Simulation summary

[WC] Pd5Ag3 (space group Cmmm), -0.8% uniaxial strain along [010]: density of states within about 0.2 eV of the Fermi energy = 0.853 states/eV per atom
[HISS] HfTi2InB (space group P4/mmm): density of states within about 0.2 eV of the Fermi energy = 0.437 states/eV per atom
[OFR2] Ba2CuO3 (space group Immm), biaxial ε∥ = +0.75%, (001) plane: density of states within about 0.2 eV of the Fermi energy = 0.117 states/eV per atom
[DFT-LDA] GeSb2Se2Te2 (space group R-3m), biaxial ε∥ = +1%, (10-10) plane: density of states within about 0.2 eV of the Fermi energy = 0.128 states/eV per atom, strain-induced change in total energy = 1.629 meV atom⁻¹, direction-averaged in-plane stress σip (positive for tension) = 0.955 GPa
[HSE06 hybrid DFT] Fe7NiN2 (space group I4/mmm): density of states within about 0.2 eV of the Fermi energy = 0.264 states/eV per atom, spin polarisation near the Fermi level = -70.10 %, largest atomic spin magnetic moment = 3.236 μB
[optB88-vdW] SrCuIn2Ge (space group I4mm), fixed SrAuIn2Ge cell: density of states within about 0.2 eV of the Fermi energy = 0.244 states/eV per atom
[DFT-LDA] VTi2Se6 (space group R-3), fixed SnTi2Se6 cell: density of states within about 0.2 eV of the Fermi energy = 0.636 states/eV per atom, spin polarisation near the Fermi level = 76.20 %, largest atomic spin magnetic moment = 1.177 μB
[HSE12s] EuB2 (space group I4/mmm), fixed EuC2 cell: density of states within about 0.2 eV of the Fermi energy = 0.234 states/eV per atom, spin polarisation near the Fermi level = -38.19 %, largest atomic spin magnetic moment = 6.169 μB
[DFT (PBEsol)] ScMo5 (space group C2/m), at 12 GPa: density of states within about 0.2 eV of the Fermi energy = 0.640 states/eV per atom
[DFT (PBEsol)] TiIr7 (space group Fm-3m), biaxial ε∥ = +1%, (001) plane: density of states within about 0.2 eV of the Fermi energy = 0.629 states/eV per atom, strain-induced change in total energy = 5.436 meV atom⁻¹, direction-averaged in-plane stress σip (positive for tension) = 6.027 GPa
[AM05] In2B3As2Sb3 (space group Imm2): density of states within about 0.2 eV of the Fermi energy = 0.197 states/eV per atom
[DFT-LDA] anti-CdI2-type Ti2O: density of states within about 0.2 eV of the Fermi energy = 0.363 states/eV per atom, average vF = 3.611 10⁵ m/s
[vdW-DF-C09] NiAl7 (space group Fm-3m) (remark: doubtful: the k-mesh, or the interpolation on it, may be too coarse): density of states within about 0.2 eV of the Fermi energy = 0.474 states/eV per atom
[DFT (PBEsol)] SrCaCo4Ge4 (space group Cmmm): density of states within about 0.2 eV of the Fermi energy = 0.451 states/eV per atom, GH = 64.88 GPa, E_Hill = 159.7 GPa, Poisson's ratio from the Hill-averaged bulk and shear moduli = 0.231, polycrystalline longitudinal sound velocity = 5.264 km/s, vt (polycrystal) = 3.114 km/s
[DFT-LDA] GaSi5 (space group P-6m2): density of states within about 0.2 eV of the Fermi energy = 0.430 states/eV per atom
[DFT-LDA] PtIrSi (space group F-43m): density of states within about 0.2 eV of the Fermi energy = 0.291 states/eV per atom, average vF = 10.58 10⁵ m/s, GH = 100.4 GPa, E_Hill = 268.1 GPa, second-order elastic constant C11 = 498.7 GPa, second-order elastic constant C12 = 156.4 GPa
[DFT (PBEsol)] InHfSb (space group P4/nmm): density of states within about 0.2 eV of the Fermi energy = 0.356 states/eV per atom
[optB86b-vdW] La2Pt4ZnAg3 (space group C222), biaxial ε∥ = -2%, (100) plane: density of states within about 0.2 eV of the Fermi energy = 0.398 states/eV per atom
[N12-SX] TiTaWPt (space group P4mm): density of states within about 0.2 eV of the Fermi energy = 0.470 states/eV per atom, average vF = 5.007 10⁵ m/s
[HSE06 hybrid DFT] TaCu2 (space group Immm): density of states within about 0.2 eV of the Fermi energy = 0.218 states/eV per atom, average vF = 7.340 10⁵ m/s
[DFT-LDA] CaYPd2 (space group P4/mmm): density of states within about 0.2 eV of the Fermi energy = 0.501 states/eV per atom, average vF = 5.788 10⁵ m/s
[DFT-LDA] HfTaNbC3 (space group Imm2), -1.5% [100] uniaxial strain, lateral dimensions fixed: density of states within about 0.2 eV of the Fermi energy = 0.301 states/eV per atom
[DFT-LDA] TaCuGa2 (space group P4/mmm): density of states within about 0.2 eV of the Fermi energy = 0.222 states/eV per atom, average vF = 7.552 10⁵ m/s
[HISS] CaY3 (space group P-6m2): density of states within about 0.2 eV of the Fermi energy = 1.123 states/eV per atom, average vF = 1.771 10⁵ m/s